Calculated properties

* amorphous phase of Hf2Si2O5N2, reaction Hf-O + H2O → Hf-OH + H-O of one molecule with one Hf-O bond, at one representative 2.11 Å Hf–O bond, attacked Hf coordinated by 4 O and 2 N, leaving O by 1 Si and 2 Hf at 97° and 100° to that bond: rev-vdW-DF2 on r2SCAN+rVV10 geometries (remark: barely checked against measurements; a learned potential made the glass; other bonds change too; probably about 0.2 eV too low, to judge by coupled cluster on molecules; the search is unsure in glasses with a metal; the attacked bond doesn't fully break; a higher saddle may lie on the way) transition state energy ETS (referenced to the free gas and pristine glass) 1.31 eV
* gas-phase reaction CoCp(C2H4)2 + NH3 → Co(NH2)(C2H4)2 + CpH: ωB97M-V (remark: not checked against measurements; spin-contaminated; the products need a change of spin; the barrier from the reactants' complex may be much higher) enthalpy of activation at 298 K (one step, relative to separated reactants) 184.7 kJ/mol, one-step Gibbs free energy barrier at 298 K and 1 bar relative to the separated reactants 222 kJ/mol, one-step Gibbs free energy barrier at 500 K and 1 bar relative to the separated reactants 249 kJ/mol, one-step Gibbs free energy barrier at 700 K and 1 bar relative to the separated reactants 274 kJ/mol, activation entropy ΔS‡ at 298 K and 1 bar, elementary step, referenced to the isolated reactants -125 J/(mol K)
* Ti(N(CH3)2)3Cp adsorbed on Si/Ti-terminated C54-TiSi2(131) (axes a < b < c): r2SCAN+rVV10//rev-vdW-DF2 (remark: the same calculation in rev-vdW-DF2 missed its lab check; some starts fell apart, so it may be short-lived) E_form vs. Ti(N(CH3)2)3Cp(g) -2.11 eV, formation energy ΔEf with respect to solid titanium and gaseous CH4, NH3 and H2 8.56 eV
* amorphous oxide with a metal composition of In:Ga:Zn = 1:3:6, Ga atom (with a share of the trapped electrons; neighbours O at 1.86, 1.89 and 1.97 Å; nearest metal Ga at 2.58 Å; 1.31 Å from the defect) at an O vacancy (charge 0; the missing O was bonded to 2 Ga and 1 Zn; nearest metals Ga at 1.3 Å, Ga at 1.3 Å, Zn at 3.0 Å, Zn at 3.0 Å and Zn at 3.5 Å): LAK ΔSCF on r2SCAN geometries (remark: not checked against measurements; a learned potential made the glass; includes a lasting rearrangement of the glass) ΔBE(Ga 2p) relative to the Ga mean in the defect-free film -0.49 eV
* Ru (P63/mmc), P substituting for Ru at the I2 intrinsic stacking fault on (0001): r²SCAN (remark: this method missed its lab check) change in fault energy per 1% of sites, estimated for a dilute random solid solution -30.0 mJ/m²
* gaseous InMeEt⁻, singlet, anion of: ethyl(methyl)indium: ωB97X-D3(BJ) indium–carbon distance (centre to ligand) 2.286 Å, θ_C-In-C 93 degrees
* the reaction H2* → 2 H* on Sc/Si-terminated ScSi(010) (axes c < a < b): harmonic transition-state theory on rev-vdW-DF2 (remark: this method missed its lab check on barriers; the program warned about an electronic state) log10 of the forward rate constant in s⁻¹ at 200 °C 7.3, log10 of the forward rate constant in s⁻¹ at 300 °C 8.2, log10 of the forward rate constant in s⁻¹ at 400 °C 8.8, log10 of the backward rate constant in site⁻¹ s⁻¹ at 300 °C and unit coverages 4.2, base-10 logarithm of the reactive sticking coefficient at 300 °C -3.9
* aqueous conversion of [VO2(H2PO4)(OH)]⁻ (tetrahedral, singlet, ligand bound by 1 phosphoryl O, protonated at phosphoryl O ×2) to [VO2(HPO4)(H2O)]⁻ (trigonal bipyramidal, singlet, ligand bound by 2 phosphoryl O, protonated at phosphoryl O), balanced by liquid water; ligand, in any protonation state: phosphate: ωB97M-V/SMD//B3LYP-D4 with 12 explicit outer waters and a learned potential's vibrations (remark: not checked against measurements; unsure by about 10 kJ/mol) standard Gibbs energy change (ΔG°, 25 °C) 14.0 kJ/mol
* substitutional Sb impurity at a lattice site 1.2 Å beneath the (110) surface of Rh: RPBE on rescaled rev-vdW-DF2 geometries (remark: the same calculation in rev-vdW-DF2 missed its lab check on pure metals) substitution energy of Sb for Rh (Sb referenced to gas-phase SbH3 minus 3/2 H2, Rh to solid Rh) -2.06 eV, segregation energy relative to the equivalent site 5.2 Å below the surface (negative if this site is favored) -0.68 eV
* amorphous phase of InGaZnO4 (270 K/ps quench), O atom (bonded to 2 In and 1 Ga at 1.84 to 2.08 Å), pristine structure from quench run 7: r²SCAN (remark: such values missed their lab check; a learned potential made the glass) C_Q(¹⁷O) 5.36 MHz, electric-field-gradient (EFG) asymmetry η 0.67
* Pbcn Hf0.5Zr0.5O2 (100) slab in vacuum (8 cation layers), Miller indices referred to a 4.9 × 5.7 × 5.2 Å cell, alternating Hf and Zr planes, clean surface: r2SCAN+rVV10 (remark: not checked against measurements) diagonal component of the surface stress tensor along the 5.21 Å cell edge (tension positive) -3.58 N/m, τ⊥ (surface stress normal to the 5.21 Å cell edge, tension positive) -0.53 N/m, abs. shear surface stress (along the 5.21 Å cell axis) 0.23 N/m
* η-AuSn4 (Ccce), geometry optimized at the r²SCAN level, axis convention c < a < b: HSE06 Sharvin conductance per unit area through the (111) plane 0.530 ×10¹⁵ S/m²
* Pd on Pt's site beside a vacancy of Se in free-standing monolayer 1T-PtSe2: rev-vdW-DF2 (remark: not checked against measurements) formation energy when neutral (from fcc Pd, fcc Pt and solid Se) 1.98 eV
* 4H-SiC, S substituting for C (S(C)), 4H polytype, C(h) site, q = 0: HSE06 (remark: from a small supercell, whose images affect the defect strongly) distance between S and its 3 nearest Si neighbours 2.15 Å, S–Si bond-stretching force constant (3 nearest Si neighbours) 9.8 eV/Å², interatomic distance r(S–Si) to the 4th closest Si atom 2.44 Å, S–Si stretching force constant for the 4th nearest Si atom 1.5 eV/Å²
* the reaction SiCl2I* → SiCl2* + I* on Si-terminated MnP-type RhSi(011) (axes b < a < c): harmonic transition-state theory on rev-vdW-DF2 (remark: this method missed its lab check on barriers) log10 of the forward rate constant in s⁻¹ at 200 °C 12.2, log10 of the forward rate constant in s⁻¹ at 300 °C 12.3, log10 of the forward rate constant in s⁻¹ at 400 °C 12.3, log10 of the backward rate constant in site⁻¹ s⁻¹ at 300 °C and unit coverages 7.1
* amorphous Al2O3 with 7.2 OH per nm², reaction C3H7Cl2Si* + H* → C3H8 + Cl2Si* at a full inhibitor layer of trichloro(propyl)silane (bound by Si(nPr)Cl3 + H* → SiC3H7Cl2* + HCl; 2.7 per nm²), 1.11 nm² cell: transition-state theory on ωB97M-V//r2SCAN+rVV10 (remark: r2SCAN+rVV10 missed its lab check on layers' densities and losses; a lower path may exist; one patch of a glass that a learned potential made; the loss may only thin the layer; the saddle may be that of another motion; the slab has a lower form; with estimated vibrations) base-10 logarithm of the per-site net rate in s⁻¹ at 150 °C, assuming no competing reactions -16.0, base-10 logarithm of the per-site net rate in s⁻¹ at 250 °C, assuming no competing reactions -10.6, base-10 logarithm of the per-site net rate in s⁻¹ at 350 °C, assuming no competing reactions -6.9, base-10 logarithm of the per-site net rate in s⁻¹ at 450 °C, assuming no competing reactions -4.2
* SiHCH3* → CH3* + SiH* on Si-terminated CoSi2(111): harmonic transition-state theory on optB88-vdW//rev-vdW-DF2 (remark: the same calculation in rev-vdW-DF2 missed its lab check on barriers) log10 of the forward rate constant in s⁻¹ at 200 °C -2.0, log10 of the forward rate constant in s⁻¹ at 300 °C 0.5, log10 of the forward rate constant in s⁻¹ at 400 °C 2.2, log10 of the backward rate constant in site⁻¹ s⁻¹ at 300 °C and unit coverages 2.8
* amorphous oxide with a metal composition of In:Ga:Zn = 2:1:2, Zn atom (bonded to 4 O at 1.92 to 2.04 Å), pristine structure from quench run 2: LAK on r2SCAN geometries (remark: such values missed their lab check; a learned potential made the glass; the sign means little, as η is near 1) ⁶⁷Zn quadrupolar coupling constant C_Q -17.3 MHz
* Cu with native oxide, represented by Cu2O(100) bearing 5.6 bridging OH/nm², compared to a-SiO2 bearing 4.1 OH/nm², initial uptake of tricarbonyl(trimethylenemethane)ruthenium after the inhibitor acetic acid (100 Pa; a layer with a one-molecule gap in each cell wherever it stays), at 10 Pa precursor: transition-state theory on optB88-vdW//r2SCAN+rVV10 (no better than guessing on published processes) (remark: r2SCAN+rVV10 missed its lab check on sticking probabilities; first steps on ideal surfaces, not a film's selectivity; one patch of a glass that a learned potential made; the limits are for a further step that takes 1 s or no time; the reference surface relaxed to a lower form; the slab has a lower form; this approach missed its lab check on selectivity; uptake on oxidised Cu is rough) lower bound of log10 of the oxidized-Cu-to-SiO2 uptake-rate ratio at 150 °C -9.3, upper bound of the log10 uptake-rate ratio of oxidised Cu to SiO2 at 150 °C -8.0
* β-Si3N4, vacancy–Al complex (Va(N)–Al(Si)), charge -1, spin 1/2, on the N site with 3 Si at a mean 1.73 Å, about Cs symmetry, nucleus: N with 3 Si at 1.74 to 1.78 Å, 1.78 Å from the atom with the most spin: HSE06 local p-channel spin population (PAW-sphere projection) 0.009 electrons
* non-crystalline HfO2 with 6.7 surface OH groups per square nanometer, tetrakis(dimethylamido)hafnium adsorbed on a full inhibitor layer of acetylacetone (enol) (bound by Hacac + OH* → C5H7O2* + H2O; 3.3 per nm²), less one molecule per cell,, supercell area of 1.19 nm²: r2SCAN+rVV10 (remark: not checked against measurements; one patch of a glass that a learned potential made) adsorption energy of the intact molecule, negative when bound -0.76 eV
* gas-phase ion-pair formation e⁻ + AlHEt → AlH⁻ + C2H5⁺ + e⁻: ωB97M-V//ωB97X-D3(BJ) (remark: not checked against measurements) thermodynamic threshold (T = 0 K) 9.53 eV
* Fe (Im-3m), decohesion at a (110) layer of tin atoms substituting for iron, 4.55 Sn atoms/nm² (1 per 4 primitive surface cells), charge-neutral supercell, cleaved between atomic layers 1.97 Å apart: PBEsol largest local moment μ_max for a cleavage gap opened by 0.25 Å without relaxation 2.42 μB, largest local moment μ_max for a cleavage gap opened by 0.45 Å without relaxation 2.48 μB, largest local moment μ_max for a cleavage gap opened by 0.53 Å without relaxation 2.50 μB, largest local moment μ_max for a cleavage gap opened by 0.65 Å without relaxation 2.52 μB, largest local moment μ_max for a cleavage gap opened by 0.9 Å without relaxation 2.54 μB, largest local moment μ_max for a cleavage gap opened by 1.4 Å without relaxation 2.54 μB
* reaction PtO(g) + e⁻ → Pt⁺(g) + O⁻(g) + e⁻: r2SCAN-D4//ωB97X-D3(BJ) (remark: not checked against measurements; includes a large, rough spin-orbit shift) thermodynamic threshold (T = 0 K) 12.32 eV